{"formula": "Sr3CeTh2N6", "sg": "C2/m, monoclinic", "xc": "r²SCAN", "electron effective mass [mₑ]": 3.40}
{"formula": "FrH2Cl3", "sg": "C2/c, monoclinic", "xc": "r2SCAN + spin-orbit coupling", "valence-band spin splitting [meV]": 0.00, "spin-splitting coefficient αVB [eV Å]": 0.00, "spin splitting of the conduction band [meV]": 0.00, "conduction band spin splitting parameter αc [eV Å]": 0.00}
{"formula": "Ba2LaTaO6", "sg": "C2/m, monoclinic", "xc": "r²SCAN", "formation energy [eV/atom]": -3.4}
{"formula": "RbLa2CoO5", "sg": "P4/mbm, tetragonal", "xc": "HSE06", "maximum absolute local magnetic moment on Co (atomic-sphere integration) [μB]": 1.72}
{"formula": "LaPt4Al", "sg": "Cmmm, orthorhombic", "xc": "r²SCAN", "shear modulus μ [GPa]": 58.1, "elastic modulus [GPa]": 157, "Poisson's ratio ν": 0.35, "D_calc [g/cm³]": 14.3, "bulk modulus (K) [GPa]": 171, "universal anisotropic index": 1.0}
{"formula": "C7H9Cl2GaN", "sg": "C2/m", "xc": "r2SCAN+rVV10", "principal component of the electric field gradient at the nitrogen site [×10²¹ V/m²]": -4.66, "EFG asymmetry parameter η at the N site": 0.01, "absolute value of eQV_zz/h at the nitrogen nucleus [MHz]": 2.30, "maximum nitrogen nuclear quadrupole resonance (NQR) frequency [MHz]": 1.73, "principal component of the electric field gradient at the gallium site [×10²¹ V/m²]": -9.98, "EFG asymmetry parameter η at the Ga site": 0.20}
{"formula": "C12H16Cu2N8", "sg": "Fdd2, orthorhombic", "xc": "r2SCAN+rVV10", "valence-band separation Ev1 − Ev2 [eV]": 0.00}
{"formula": "Na2Nb2O5Cl2", "sg": "I4/mmm, tetragonal", "xc": "HSE06", "calculated Eg (direct) [eV]": 3.55, "calculated Eg (with SOC) [eV]": 2.87}
{"formula": "LiAc2RuO6", "sg": "P21/c, monoclinic", "xc": "r²SCAN", "magnetic transition temperature from mean-field theory (MFT) [K]": 64, "Curie–Weiss θ [K]": -172, "magnon bandwidth [meV]": 21, "maximum spin-wave velocity [km s⁻¹]": 13}
{"formula": "YSc5Ir6", "sg": "Cmmm", "case": "193Ir Mössbauer spectrum", "xc": "r²SCAN", "mean IS (vs. metallic Ir) [mm/s]": 1.14}
{"formula": "Co4Ta2O9", "sg": "P-3c1, trigonal", "xc": "r2SCAN+U", "electron effective mass for density of states calculations [mₑ]": 20, "effective density of states at the conduction band edge at room temperature [cm⁻³]": 2.3e+21, "energy distance to the next-lowest conduction band with the same spin orientation [eV]": 0.00, "hole effective mass mh* [mₑ]": 22, "mh* (DOS) [mₑ]": 23, "Nv at room temperature [cm⁻³]": 2.7e+21}
{"formula": "Sm4Mo4O11", "sg": "Pbam, orthorhombic", "xc": "r2SCAN+U", "Sm 5d electron count per atom (filled states)": 1.2, "VBM-referenced center of mass of the occupied Sm 5d partial DOS [eV]": -3.99, "Mo 4d electron count per atom (filled states)": 4.4, "VBM-referenced center of mass of the occupied Mo 4d partial DOS [eV]": -3.30, "O 2p electron count per atom (filled states)": 4.9, "VBM-referenced center of mass of the occupied O 2p partial DOS [eV]": -3.95}
{"formula": "MgAu12Al6", "sg": "R-3, rhombohedral", "xc": "r²SCAN", "⟨ε2^inter⟩ (800–2500 nm)": 63}
{"formula": "Mg2FeCo3", "sg": "R-3m", "xc": "r²SCAN", "g(EF) [per eV per atom]": 0.57}
{"formula": "ScZn4Ga2", "sg": "Cmmm, orthorhombic", "xc": "r²SCAN", "absolute value of eQV_zz/h at the gallium nucleus [MHz]": 3.34, "maximum gallium nuclear quadrupole resonance (NQR) frequency [MHz]": 1.92}
{"formula": "KGdCl4", "sg": "P-1", "xc": "r2SCAN+rVV10 shifted to the HSE06 gap", "static refractive index n(0)": 1.70, "electronic dielectric constant": 2.90, "refractive index at 589 nm": 1.72, "optical birefringence (λ → ∞)": 0.032, "optical birefringence at 589 nm": 0.034, "Abbe number (νd)": 50}